When the (100) surface of La4Sn2O (I4/mmm) (9.6 Å film) is calculated with HSE12s, the electronic DOS in a window of about ±0.2 eV centered on the Fermi energy is 0.981 states/eV per atom.

We ran mTASK on η-Ti3N2 (R-3m) and found that its electronic DOS in a window of about ±0.2 eV centered on the Fermi energy is 0.310 states/eV per atom.

We ran optB88-vdW on Ti5Ru4Rh(110) surface (P4/mmm) (8.6 Å thick) and found that its electronic DOS in a window of about ±0.2 eV centered on the Fermi energy is 0.708 states/eV per atom.

We ran N12 on a (101) film of LaPd4In2 (about 9 Å thick (on the ordered crystal's own axes), with Sn for the outermost In) and found that its electronic DOS in a window of about ±0.2 eV centered on the Fermi energy is 0.454 states/eV per atom.

When a film with its surfaces parallel to the (001) planes of FeF2 (iron(II) fluoride) (about 10 Å thick, with hydrogen in place of the outermost fluorine) is calculated with PBEsol, the electronic DOS in a window of about ±0.2 eV centered on the Fermi energy is 0.398 states/eV per atom, the spin polarization near the Fermi level is -75.93 % and the maximum site-projected spin moment is 3.550 μ_B.

When a film with its surfaces parallel to the (10-10) planes of La3CoAl3Si2 (≈12-Å-thick layer with the outermost La substituted by Sc, indices in the ordered crystal's lattice basis) is calculated with rMS-RPBEl, the electronic DOS in a window of about ±0.2 eV centered on the Fermi energy is 0.535 states/eV per atom.

We ran vdW-DF2 on TiRhPtZn (I-4m2) and found that its electronic DOS in a window of about ±0.2 eV centered on the Fermi energy is 0.371 states/eV per atom and its mean carrier speed at the Fermi energy is 5.448 10⁵ m/s.

We ran LDA on Ag2Zn3Ga2(100) surface (C2/m) (13.0 Å thick) (remark: doubtful) and found that its electronic DOS in a window of about ±0.2 eV centered on the Fermi energy is 0.346 states/eV per atom.

When MoCoNi2Si5(100) surface (I-4m2) (7.5 Å thick) is calculated with HISS, the electronic DOS in a window of about ±0.2 eV centered on the Fermi energy is 0.237 states/eV per atom.

When ordered LaTe0.75S0.25(11-20) surface (R-3m) (8.7 Å thick) is calculated with r2SCAN+rVV10, the electronic DOS in a window of about ±0.2 eV centered on the Fermi energy is 0.711 states/eV per atom.

We ran r²SCAN on TaNbMoP3(010) surface (Cm) (6.5 Å thick) and found that its electronic DOS in a window of about ±0.2 eV centered on the Fermi energy is 0.692 states/eV per atom.

We ran PBEsol on a film with its surfaces parallel to the (110) planes of Nb4W3Mo4 (≈9-Å-thick layer with the outermost W substituted by Cr, indices in the ordered crystal's lattice basis) and found that its electronic DOS in a window of about ±0.2 eV centered on the Fermi energy is 0.862 states/eV per atom.

When the (100) surface of BaNiGa3 (I4mm) (11.0 Å film) is calculated with r2SCAN+rVV10, the electronic DOS in a window of about ±0.2 eV centered on the Fermi energy is 0.655 states/eV per atom.

When a (11-20) film of GdB2 (about 8 Å thick, with Y for the outermost Gd) is calculated with HSE06, the electronic DOS in a window of about ±0.2 eV centered on the Fermi energy is 0.250 states/eV per atom, the spin polarization near the Fermi level is -25.42 % and the maximum site-projected spin moment is 7.115 μ_B.

When Ge2Te2S(100) surface (Cmc21) (7.7 Å thick) is calculated with BEEF-vdW, the electronic DOS in a window of about ±0.2 eV centered on the Fermi energy is 0.415 states/eV per atom.

When LaY2ScIn4 (R-3m) is calculated with r²SCAN, the electronic DOS in a window of about ±0.2 eV centered on the Fermi energy is 0.587 states/eV per atom.

When the (001) surface of Ag4Cu3 (C2/m) (22.6 Å film) is calculated with HISS, the electronic DOS in a window of about ±0.2 eV centered on the Fermi energy is 0.222 states/eV per atom.

We ran HSE06 on Cr8Rh(101) surface (I4/mmm) (10.8 Å thick) and found that its electronic DOS in a window of about ±0.2 eV centered on the Fermi energy is 0.604 states/eV per atom.

When Sc3IrGa5 (P-62m) is calculated with r²SCAN (remark: doubtful), the electronic DOS in a window of about ±0.2 eV centered on the Fermi energy is 0.316 states/eV per atom.

We ran PBEsol on LaPd5Ag2(100) surface (I4/mmm) (10.4 Å thick) (remark: doubtful) and found that its electronic DOS in a window of about ±0.2 eV centered on the Fermi energy is 0.367 states/eV per atom.

We ran MGGAC on PdZrAs2(100) surface (P4/nmm) (3.9 Å thick) (remark: doubtful) and found that its electronic DOS in a window of about ±0.2 eV centered on the Fermi energy is 0.327 states/eV per atom.

We ran LDA on a film with its surfaces parallel to the (100) planes of Ca3Mg2Al7 (≈14-Å-thick layer with the outermost Al substituted by Cd, indices in the ordered crystal's lattice basis) (remark: doubtful: a label or description may not fit the structure that was computed) and found that its electronic DOS in a window of about ±0.2 eV centered on the Fermi energy is 0.478 states/eV per atom.

We ran HSE12s on SrZn2AlSi (I4mm) and found that its electronic DOS in a window of about ±0.2 eV centered on the Fermi energy is 0.203 states/eV per atom.

We ran HSE06 on a film with its surfaces parallel to the (110) planes of La5AgZn4 (thickness t ≈ 8 Å) and found that its electronic DOS in a window of about ±0.2 eV centered on the Fermi energy is 0.640 states/eV per atom.